DFT results

Formula; Symmetry; Case; Functional; Remark; Result
one additional H atom incorporated in an amorphous W64B20N16 matrix; -; single-cell value, site of lowest energy, neighbors W (1.83 Å), W (1.85 Å), W (1.89 Å); DFT (r2SCAN); a learned potential made the glass; "Bader charge on H -0.44 e; estimated hydrogen partial volume v_H 2.8 Å3; largest displacement of any host atom (here B) 0.14 Å"
Nb; Im-3m; interstitial H, 108-site supercell; DFT (r2SCAN); -; "Bader charge on H -0.68 e; closest H-Nb contact 1.92 Å; number of nearest neighbors of the H atom 4; V_rel 3.0 Å3; lowest eigenvalue of the elastic dipole tensor 3.2 eV; intermediate eigenvalue of the elastic dipole tensor 3.2 eV"
an extra H atom in amorphous Ru80P20; -; in one cell, at the highest saddle of the easiest endless path, with nearby atoms Ru 1.69, Ru 1.71, Ru 1.75 Å away; DFT (r2SCAN); a learned potential made the glass; "Bader charge on H -0.21 e; estimated hydrogen partial volume v_H 3.7 Å3; largest displacement of any host atom (here Ru) 0.24 Å"
carbon (C); Fd-3m; decohesion at a (111) layer of interstitial hydrogen atoms, 9.12 H atoms/nm² (1 per 2 primitive in-plane cells), charge-neutral supercell, cleavage plane between atomic layers 1.54 Å apart, H in the crystal prior to cleavage; DFT (r2SCAN); the guests' form in the crystal is probably only metastable; "Bader charge on H 0.13 e; closest H-C contact 1.202 Å; local magnetic moment on H 0.03 Bohr magnetons; length increase ΔL perpendicular to the sheet 0.50 Å"
hafnium oxide (HfO2); P2_1/c; decohesion at a (-111) layer of interstitial hydrogen atoms, baddeleyite structure, axes a < b < c, β = 100°, 4.57 H per nm² or 2 per primitive cell of the plane, neutral cell, cut between atomic planes 0.67 Å apart, with O outermost on both sides, with H on the relaxed surface after cleaving; DFT (r2SCAN); -; "H QTAIM charge (lower of 2 unique values) -0.02 e; higher of the 2 distinct H Bader charges 0.03 e; nearest-neighbor H-H distance 0.752 Å; vertical distance of hydrogen above the highest host atom (smaller of 2 different values) 1.23 Å; greater of the 2 distinct heights of hydrogen above the outermost atom of the host 1.34 Å"
H interstitial in amorphous In-Ga-Mg-O (In:Ga:Mg = 1:1:1); -; defect charge 0, In–H bond of 2.24 Å, H to nearest O 2.14 Å; DFT (r2SCAN); a learned potential made the glass; Bader charge of H -0.07 e
iridium (Ir); Fm-3m; decohesion at a (111) layer of interstitial hydrogen atoms, H coverage 7.82 atoms nm⁻² or 1 per 2 primitive 1×1 cells, no net cell charge, cleavage through a 2.22 Å interlayer gap, H on the relaxed free surface after separation; DFT (r2SCAN); -; "Bader charge on H -0.05 e; closest H-Ir contact 1.585 Å; signed perpendicular distance Δz of H above the outermost atom of the host 1.58 Å"